Calculated properties

At the r²SCAN+rVV10 with HSE06 band edges level, C2/c Ba2ZnO3(001) on P63/mmc CuScO2(11-20) shows a valence band offset Ev(Ba2ZnO3) − Ev(CuScO2) of -1.24 eV and a conduction band offset Ec(Ba2ZnO3) − Ec(CuScO2) of -0.42 eV.